Calculated properties

the gas-phase ion-pair formation e⁻ + tmeda → CH2NMe2⁺ + CH2NMe2⁻ + e⁻ (parent molecule: tetramethylethylenediamine) was studied in ωB97M-V//ωB97X-D3(BJ) (remark: not checked against measurements), where its 0 K thermochemical limit for the reaction equals 8.81 eV.

the gas-phase ion-pair formation e⁻ + AlMe(OiPr) → AlMe⁺ + OiPr⁻ + e⁻ was studied in ωB97M-V//ωB97X-D3(BJ) (remark: not checked against measurements), where its 0 K thermochemical limit for the reaction equals 9.28 eV.

the gas-phase DEA reaction NbCl<sub>5</sub>(NH<sub>3</sub>) + e⁻ → NbCl<sub>4</sub>(NH<sub>3</sub>) + Cl⁻ was studied in B2GP-PLYP-D3(BJ)//ωB97X-D3(BJ) (remark: not checked against measurements), where its 0 K thermochemical limit for the reaction equals -0.42 eV.

Within PBE0-D3(BJ)//ωB97X-D3(BJ), electron-impact ion-pair formation from gas-phase IrBr(CO)<sub>2</sub> giving Ir(CO)<sub>2</sub>⁺ and Br⁻ (remark: not checked against measurements; a ground state's spin is unsure) is found to have a 0 K thermochemical limit for the reaction of 8.68 eV.